DFT results

DFT-r2SCAN gives TiW (No. 57) a resistivity times mean free path along worst axis of 14.9 ×10⁻¹⁶ Ω m².

DFT-r2SCAN gives MnRuP (No. 14) a resistivity times mean free path along worst axis of 34.8 ×10⁻¹⁶ Ω m².

DFT-r2SCAN predicts that ordered IrIn0.5Al0.5 (No. 123) has a resistivity times mean free path along worst axis of 15.2 ×10⁻¹⁶ Ω m².

DFT-r2SCAN predicts that Y3Ir2Al9 (No. 71) has a resistivity times mean free path along worst axis of 39.2 ×10⁻¹⁶ Ω m².

DFT-r2SCAN predicts that La2NbIr4Si3 (No. 115) has a resistivity times mean free path along worst axis of 54.1 ×10⁻¹⁶ Ω m² and a spin polarisation of current of -7 %.

DFT-r2SCAN gives La2Rh4CuP3 (P-4m2) a resistivity times mean free path along worst axis of 56.2 ×10⁻¹⁶ Ω m².

DFT-r2SCAN predicts that LaSc3Al8 (R3m) has a resistivity times mean free path along worst axis of 25.4 ×10⁻¹⁶ Ω m².

DFT-r2SCAN predicts that Hf2Fe2Si2C (C2/m) has a resistivity times mean free path along worst axis of 31.2 ×10⁻¹⁶ Ω m².

DFT-r2SCAN predicts that MgPd5Se (P4/mmm) has a resistivity times mean free path along worst axis of 23.9 ×10⁻¹⁶ Ω m².

DFT-r2SCAN predicts that Pd8Ga2Sn (No. 12) has a resistivity times mean free path along worst axis of 15.5 ×10⁻¹⁶ Ω m².

r2SCAN+rVV10 predicts that NiSc3I3 (No. 11) has a resistivity times mean free path along worst axis of 395 ×10⁻¹⁶ Ω m².

DFT-r2SCAN predicts that MgPd6Cu5 (Cmmm) has a resistivity times mean free path along worst axis of 14.1 ×10⁻¹⁶ Ω m².

DFT-r2SCAN gives Ca5Cu2Zn (No. 140) a resistivity times mean free path along worst axis of 25.6 ×10⁻¹⁶ Ω m².

DFT-r2SCAN gives Sc5Pd4Cu (P4/mmm) a resistivity times mean free path along worst axis of 13.6 ×10⁻¹⁶ Ω m².

DFT-r2SCAN gives LaPt4B (No. 191) a resistivity times mean free path along worst axis of 42.3 ×10⁻¹⁶ Ω m².

DFT-r2SCAN predicts that Y2MnGe3 (No. 25) has a resistivity times mean free path along worst axis of 23.6 ×10⁻¹⁶ Ω m² and a spin polarisation of current of 25 %.